Calculated properties

When ordered Ge0.5Si2.5N4 (space group F-43m) (uniaxial strain ε = -1.6% along [111]) is calculated with GFN1-xTB (tight binding), the calculated bandgap energy is 3.7 eV. We ran DD-r2SCANH on A-La2O3 (biaxially strained by +2.4% in the (10-10) plane) and found that its calculated bandgap energy is 6.0 eV. Experiment gives unstrained La2O3 (hexagonal, P-3m1) a band gap of 5.8 eV. We ran r2SCAN on Al2Se3 (space group R-3) and found that its calculated bandgap energy is 1.7 eV. Experimentally, Al2Se3 (defect wurtzite, P63mc) has a band gap of 3.1 eV (300 K). We ran r2SCAN+rVV10 on TiAg3F7 (space group Cm) and found that its calculated bandgap energy is 2.1 eV. When Al5IrLa (space group P4/mmm) is calculated with HSE06, the calculated bandgap energy is 0.0 eV. We ran PBEsol on In2GaSb3 (space group P3m1) and found that its calculated bandgap energy is 0.0 eV. When Ag2CdSnSTe3 (space group Cm) is calculated with evGW0@r2SCAN, the calculated bandgap energy is 0.5 eV. When Y8Si5C (space group I-4) ((001)-plane biaxial strain: +2.4%, cell clamped out of plane) is calculated with HSEsol, the calculated bandgap energy is 0.0 eV. We ran HSE06 on In2Al2P3As (space group P-4m2) (-1.5% uniaxial strain along [110]) and found that its calculated bandgap energy is 1.9 eV. We ran LDA on IrLiRb2Br6 (space group P-3m1) and found that its calculated bandgap energy is 1.4 eV. When Al2BAs3 (space group P3m1) (+1% biaxial strain in the (0001) plane) is calculated with B3PW91, the calculated bandgap energy is 1.5 eV. We ran r2SCANh on Sn3S5Se (space group R3) and found that its calculated bandgap energy is 2.1 eV.